{"formula": "polar orthorhombic (Pca21) ZrO2 with Pr on 6.25% of the cation sites and compensating vacancies on 1.56% of the O sites", "case": "stress-free, one quasi-random Zr30Pr2O63 cell, single domain, axis 1 the long one and 3 along the polarization as counted from fluorite", "xc": "r2SCAN+rVV10", "remark": "not checked against measurements", "elastic constant C11 [GPa]": 345, "elastic constant C22 [GPa]": 357, "elastic constant C33 [GPa]": 352, "elastic constant C23 [GPa]": 119, "elastic constant C13 [GPa]": 107, "elastic constant C12 [GPa]": 136}
{"formula": "Mg-Zr co-doped wurtzite GaN with 16.7% Mg and 16.7% Zr on the cation sites", "case": "single-domain, fully relaxed Ga32Mg8Zr8N48 supercell, one special quasi-random structure", "xc": "GGA-PBEsol", "remark": "not checked against measurements", "elastic constant C11 [GPa]": 266, "elastic constant C12 [GPa]": 126, "elastic constant C13 [GPa]": 107, "elastic constant C33 [GPa]": 230, "elastic constant C44 [GPa]": 72}
{"formula": "wurtzite GaN with Zn on 6.25% of the cation sites and Mo on 2.08% of the cation sites", "case": "stress-free, one quasi-random Ga44Zn3MoN48 cell, single domain", "xc": "r2SCAN+rVV10", "remark": "not checked against measurements", "elastic constant C11 [GPa]": 348, "elastic constant C12 [GPa]": 135, "elastic constant C13 [GPa]": 98, "elastic constant C33 [GPa]": 374, "elastic constant C44 [GPa]": 90}
{"formula": "Pca2₁ HfO2 with 9.38% Pb on cation sites, compensated by vacancies on 4.69% of O sites", "case": "fully relaxed (zero stress), one Hf29Pb3O61 SQS realization, single ferroelectric domain, Voigt axes 1 ∥ long lattice vector and 3 ∥ P counted from fluorite", "xc": "r2SCAN meta-GGA", "remark": "not checked against measurements", "elastic constant C11 [GPa]": 284, "elastic constant C22 [GPa]": 307, "elastic constant C33 [GPa]": 325, "elastic constant C23 [GPa]": 97, "elastic constant C13 [GPa]": 74, "elastic constant C12 [GPa]": 95}
{"formula": "Pca2_1 Hf0.5Zr0.5O2:(Gd,Ti) with 12.5% Gd and 6.25% Ti on the cation sublattice and 3.12% charge-compensating V_O on the O sublattice", "case": "fully relaxed (zero stress), one Hf13Zr13Gd4Ti2O62 SQS realization, single ferroelectric domain, Voigt axes 1 ∥ long lattice vector and 3 ∥ P counted from fluorite", "xc": "r2SCAN meta-GGA", "remark": "not checked against measurements; the polar phase is strongly distorted", "elastic constant C11 [GPa]": 339, "elastic constant C22 [GPa]": 382, "elastic constant C33 [GPa]": 382, "elastic constant C23 [GPa]": 127, "elastic constant C13 [GPa]": 107, "elastic constant C12 [GPa]": 136}
{"formula": "Pca2₁ Hf0.5Zr0.5O2 with 18.8% Yb on cation sites, compensated by vacancies on 4.69% of O sites", "case": "fully relaxed (zero stress), one Hf13Zr13Yb6O61 SQS realization, single ferroelectric domain, Voigt axes 1 ∥ long lattice vector and 3 ∥ P counted from fluorite", "xc": "GGA-PBEsol", "remark": "not checked against measurements; the polar phase is strongly distorted", "elastic constant C11 [GPa]": 342, "elastic constant C22 [GPa]": 374, "elastic constant C33 [GPa]": 374, "elastic constant C23 [GPa]": 132, "elastic constant C13 [GPa]": 117, "elastic constant C12 [GPa]": 135}
{"formula": "Al0.75Sc0.25N in the wurtzite structure with 2.08% C and 2.08% O anion substitution", "case": "single-domain, fully relaxed Al36Sc12CN46O supercell, one special quasi-random structure", "xc": "GGA-PBEsol", "remark": "not checked against measurements", "elastic constant C11 [GPa]": 313, "elastic constant C12 [GPa]": 149, "elastic constant C13 [GPa]": 126, "elastic constant C33 [GPa]": 216, "elastic constant C44 [GPa]": 101}
{"formula": "Pca2₁ HfO2 with 6.25% Mg on cation sites, compensated by vacancies on 3.12% of O sites", "case": "fully relaxed (zero stress), one Hf30Mg2O62 SQS realization, single ferroelectric domain, Voigt axes 1 ∥ long lattice vector and 3 ∥ P counted from fluorite", "xc": "r2SCAN meta-GGA", "remark": "not checked against measurements", "elastic constant C11 [GPa]": 361, "elastic constant C22 [GPa]": 390, "elastic constant C33 [GPa]": 403, "elastic constant C23 [GPa]": 130, "elastic constant C13 [GPa]": 107, "elastic constant C12 [GPa]": 139}
{"formula": "Pca2₁ Hf0.5Zr0.5O2 with 6.25% La on cation sites, compensated by vacancies on 1.56% of O sites", "case": "(111) thin film under -2% epitaxial strain, equal biaxial, one Hf15Zr15La2O63 SQS supercell, single-domain, Cartesian 1 along the longest lattice vector of the polar cell, 3 along +P with fluorite as the zero of polarization", "xc": "r2SCAN+rVV10", "remark": "not checked against measurements", "elastic constant C11 [GPa]": 395, "elastic constant C22 [GPa]": 338, "elastic constant C33 [GPa]": 354, "elastic constant C23 [GPa]": 105, "elastic constant C13 [GPa]": 128, "elastic constant C12 [GPa]": 156}
{"formula": "Mg-Ti co-doped wurtzite AlN with 8.33% Mg and 8.33% Ti on the cation sites", "case": "single-domain, fully relaxed Al40Mg4Ti4N48 supercell, one special quasi-random structure", "xc": "GGA-PBEsol", "remark": "not checked against measurements", "elastic constant C11 [GPa]": 342, "elastic constant C12 [GPa]": 138, "elastic constant C13 [GPa]": 114, "elastic constant C33 [GPa]": 285, "elastic constant C44 [GPa]": 102}
{"formula": "La-doped wurtzite GaN with La on 33.3% of cation sites", "case": "single-domain, fully relaxed Ga32La16N48 supercell, one special quasi-random structure", "xc": "DFT-LDA", "remark": "not checked against measurements", "elastic constant C11 [GPa]": 165, "elastic constant C12 [GPa]": 95, "elastic constant C13 [GPa]": 105, "elastic constant C33 [GPa]": 215, "elastic constant C44 [GPa]": 33}
{"formula": "wurtzite Al0.75Sc0.25N with Hf on 6.25% of the cation sites and compensating vacancies on 2.08% of the cation sites", "case": "(0001) film at -2% biaxial strain, one quasi-random Al32Sc12Hf3N48 cell, single domain", "xc": "r2SCAN meta-GGA", "remark": "not checked against measurements", "elastic constant C11 [GPa]": 322, "elastic constant C12 [GPa]": 167, "elastic constant C13 [GPa]": 129, "elastic constant C33 [GPa]": 248, "elastic constant C44 [GPa]": 93}
{"formula": "polar orthorhombic (Pca21) ZrO2 with N on 3.12% of the anion sites and H on 3.12% of the anion sites", "case": "unstressed Zr32O60N2H2 supercell, single-domain, long axis labelled 1, positive 3 along the polarization relative to the fluorite parent phase", "xc": "r2SCAN meta-GGA", "remark": "not checked against measurements", "elastic constant C11 [GPa]": 357, "elastic constant C22 [GPa]": 383, "elastic constant C33 [GPa]": 387, "elastic constant C23 [GPa]": 130, "elastic constant C13 [GPa]": 106, "elastic constant C12 [GPa]": 136}
{"formula": "wurtzite GaN with In on 8.33% of the cation sites", "case": "(0001) film at +3% biaxial strain, one quasi-random Ga44In4N48 cell, single domain", "xc": "GGA-PBEsol", "remark": "not checked against measurements", "elastic constant C11 [GPa]": 280, "elastic constant C12 [GPa]": 84, "elastic constant C13 [GPa]": 82, "elastic constant C33 [GPa]": 305, "elastic constant C44 [GPa]": 90}
{"formula": "Pca2₁ Hf0.5Zr0.5O2 with 18.8% Sm on cation sites, compensated by vacancies on 4.69% of O sites", "case": "fully relaxed (zero stress), one Hf13Zr13Sm6O61 SQS realization, single ferroelectric domain, Voigt axes 1 ∥ long lattice vector and 3 ∥ P counted from fluorite", "xc": "r2SCAN+rVV10", "remark": "not checked against measurements; the polar phase is strongly distorted; a more distorted form of the stress-free polar phase is lower", "elastic constant C11 [GPa]": 310, "elastic constant C22 [GPa]": 364, "elastic constant C33 [GPa]": 350, "elastic constant C23 [GPa]": 132, "elastic constant C13 [GPa]": 108, "elastic constant C12 [GPa]": 133}
{"formula": "wurtzite AlN with Ca on 18.8% of the cation sites and compensating vacancies on 6.25% of the N sites", "case": "stress-free, one quasi-random Al39Ca9N45 cell, single domain", "xc": "r2SCAN+rVV10", "remark": "not checked against measurements", "elastic constant C11 [GPa]": 268, "elastic constant C12 [GPa]": 122, "elastic constant C13 [GPa]": 97, "elastic constant C33 [GPa]": 222, "elastic constant C44 [GPa]": 87}
{"formula": "Mg-Hf co-doped wurtzite AlN with 16.7% Mg and 16.7% Hf on the cation sites", "case": "(0001) film, 0% biaxial strain, one Al32Mg8Hf8N48 SQS, single-domain", "xc": "GGA-PBEsol", "remark": "not checked against measurements", "elastic constant C11 [GPa]": 292, "elastic constant C12 [GPa]": 136, "elastic constant C13 [GPa]": 120, "elastic constant C33 [GPa]": 209, "elastic constant C44 [GPa]": 92}
{"formula": "polar orthorhombic (Pca21) ZrO2 with Sc on 3.12% of the cation sites and V on 3.12% of the cation sites", "case": "fully relaxed (zero stress), one Zr30ScVO64 SQS realization, single ferroelectric domain, Voigt axes 1 ∥ long lattice vector and 3 ∥ P counted from fluorite", "xc": "r2SCAN meta-GGA", "remark": "not checked against measurements", "elastic constant C11 [GPa]": 304, "elastic constant C22 [GPa]": 372, "elastic constant C33 [GPa]": 371, "elastic constant C23 [GPa]": 123, "elastic constant C13 [GPa]": 89, "elastic constant C12 [GPa]": 116}
{"formula": "orthorhombic Pca2_1 HfO2 doped with Si on 6.25% of the cation sites, with uncompensated vacancies on 1.56% of the O sites", "case": "fully relaxed (zero stress), one Hf30Si2O63 SQS realization, single ferroelectric domain, Voigt axes 1 ∥ long lattice vector and 3 ∥ P counted from fluorite", "xc": "HSE06 hybrid DFT", "remark": "not checked against measurements", "elastic constant C11 [GPa]": 288, "elastic constant C22 [GPa]": 393, "elastic constant C33 [GPa]": 378, "elastic constant C23 [GPa]": 133, "elastic constant C13 [GPa]": 73, "elastic constant C12 [GPa]": 120}
{"formula": "Mg-Zr co-doped wurtzite GaN with 8.33% Mg and 8.33% Zr on the cation sites", "case": "(0001) film, +2% biaxial strain, one Ga40Mg4Zr4N48 SQS, single-domain", "xc": "GGA-PBEsol", "remark": "not checked against measurements", "elastic constant C11 [GPa]": 276, "elastic constant C12 [GPa]": 104, "elastic constant C13 [GPa]": 93, "elastic constant C33 [GPa]": 268, "elastic constant C44 [GPa]": 84}
{"formula": "Ce-doped polar orthorhombic (Pca2_1) HfO2 with Ce on 12.5% of cation sites, the dopants filling adjacent cation planes normal to the polar phase's c axis in turn", "case": "unstressed Hf28Ce4O64 supercell, single-domain, long axis labelled 1, positive 3 along the polarization relative to the fluorite parent phase", "xc": "HSE06 hybrid DFT", "remark": "not checked against measurements", "elastic constant C11 [GPa]": 347, "elastic constant C22 [GPa]": 411, "elastic constant C33 [GPa]": 402, "elastic constant C23 [GPa]": 138, "elastic constant C13 [GPa]": 105, "elastic constant C12 [GPa]": 141}
{"formula": "Pca2₁ Hf0.5Zr0.5O2 with 3.12% Ba on cation sites, compensated by vacancies on 1.56% of O sites", "case": "(111) thin film under +2% epitaxial strain, equal biaxial, one Zr16Hf15BaO63 SQS supercell, single-domain, Cartesian 1 along the longest lattice vector of the polar cell, 3 along +P with fluorite as the zero of polarization", "xc": "r2SCAN+rVV10", "remark": "not checked against measurements", "elastic constant C11 [GPa]": 294, "elastic constant C22 [GPa]": 350, "elastic constant C33 [GPa]": 355, "elastic constant C23 [GPa]": 108, "elastic constant C13 [GPa]": 78, "elastic constant C12 [GPa]": 102}
{"formula": "B-doped wurtzite GaN with B on 4.17% of cation sites", "case": "(0001) film, -2% biaxial strain, one Ga46B2N48 SQS, single-domain", "xc": "DFT-LDA", "remark": "not checked against measurements", "elastic constant C11 [GPa]": 412, "elastic constant C12 [GPa]": 172, "elastic constant C13 [GPa]": 113, "elastic constant C33 [GPa]": 465, "elastic constant C44 [GPa]": 96}
{"formula": "polar orthorhombic (Pca21) Hf0.5Zr0.5O2 with In on 6.25% of the cation sites and Ta on 6.25% of the cation sites", "case": "fully relaxed (zero stress), one Hf14Zr14In2Ta2O64 SQS realization, single ferroelectric domain, Voigt axes 1 ∥ long lattice vector and 3 ∥ P counted from fluorite", "xc": "HSE06 hybrid DFT", "remark": "not checked against measurements", "elastic constant C11 [GPa]": 334, "elastic constant C22 [GPa]": 404, "elastic constant C33 [GPa]": 395, "elastic constant C23 [GPa]": 131, "elastic constant C13 [GPa]": 93, "elastic constant C12 [GPa]": 130}
{"formula": "wurtzite Zn0.67Mg0.33O with Al on 4.17% of the cation sites and compensating vacancies on 2.08% of the cation sites", "case": "stress-free, one quasi-random Zn29Mg16Al2O48 cell, single domain", "xc": "GGA-PBEsol", "remark": "not checked against measurements", "elastic constant C11 [GPa]": 190, "elastic constant C12 [GPa]": 109, "elastic constant C13 [GPa]": 95, "elastic constant C33 [GPa]": 176, "elastic constant C44 [GPa]": 40}
{"formula": "Pca2₁ ZrO2 with 6.25% Ba on cation sites, compensated by vacancies on 3.12% of O sites", "case": "(001) thin film under 0% epitaxial strain, equal biaxial, one Zr30Ba2O62 SQS supercell, single-domain, Cartesian 1 along the longest lattice vector of the polar cell, 3 along +P with fluorite as the zero of polarization", "xc": "r2SCAN+rVV10", "remark": "not checked against measurements", "elastic constant C11 [GPa]": 335, "elastic constant C22 [GPa]": 310, "elastic constant C33 [GPa]": 323, "elastic constant C23 [GPa]": 102, "elastic constant C13 [GPa]": 98, "elastic constant C12 [GPa]": 122}
{"formula": "La-doped wurtzite Al0.75Sc0.25N with La on 16.7% of cation sites", "case": "(0001) film, +3% biaxial strain, one Al28Sc12La8N48 SQS, single-domain", "xc": "r2SCAN+rVV10", "remark": "not checked against measurements", "elastic constant C11 [GPa]": 200, "elastic constant C12 [GPa]": 112, "elastic constant C13 [GPa]": 112, "elastic constant C33 [GPa]": 176, "elastic constant C44 [GPa]": 81}
{"formula": "Sc-doped wurtzite GaN with Sc on 8.33% of cation sites", "case": "(0001) film, -1% biaxial strain, one Ga44Sc4N48 SQS, single-domain", "xc": "r2SCAN+rVV10", "remark": "not checked against measurements", "elastic constant C11 [GPa]": 354, "elastic constant C12 [GPa]": 152, "elastic constant C13 [GPa]": 113, "elastic constant C33 [GPa]": 376, "elastic constant C44 [GPa]": 87}
{"formula": "Hf,C-codoped wurtzite AlN with 4.17% of the cation sites occupied by Hf and 4.17% of the anion sites by C", "case": "single-domain, fully relaxed Al46Hf2C2N46 supercell, one special quasi-random structure", "xc": "r2SCAN meta-GGA", "remark": "not checked against measurements", "elastic constant C11 [GPa]": 391, "elastic constant C12 [GPa]": 144, "elastic constant C13 [GPa]": 108, "elastic constant C33 [GPa]": 353, "elastic constant C44 [GPa]": 123}
{"formula": "Y-doped wurtzite AlN with Y on 41.7% of cation sites", "case": "single-domain, fully relaxed Al28Y20N48 supercell, one special quasi-random structure", "xc": "r2SCAN meta-GGA", "remark": "not checked against measurements", "elastic constant C11 [GPa]": 226, "elastic constant C12 [GPa]": 119, "elastic constant C13 [GPa]": 119, "elastic constant C33 [GPa]": 195, "elastic constant C44 [GPa]": 70}
{"formula": "Sn-alloyed polar Pca2₁ Hf0.5Zr0.5O2 with Sn on 6.25% of cation sites", "case": "fully relaxed (zero stress), one Hf15Zr15Sn2O64 SQS realization, single ferroelectric domain, Voigt axes 1 ∥ long lattice vector and 3 ∥ P counted from fluorite", "xc": "DFT-LDA", "remark": "not checked against measurements", "elastic constant C11 [GPa]": 395, "elastic constant C22 [GPa]": 401, "elastic constant C33 [GPa]": 383, "elastic constant C23 [GPa]": 133, "elastic constant C13 [GPa]": 120, "elastic constant C12 [GPa]": 161}
{"formula": "Zn-Zr co-doped wurtzite GaN with 16.7% Zn and 16.7% Zr on the cation sites", "case": "(0001) film, +2% biaxial strain, one Ga32Zn8Zr8N48 SQS, single-domain", "xc": "DFT-LDA", "remark": "not checked against measurements", "elastic constant C11 [GPa]": 276, "elastic constant C12 [GPa]": 122, "elastic constant C13 [GPa]": 111, "elastic constant C33 [GPa]": 234, "elastic constant C44 [GPa]": 81}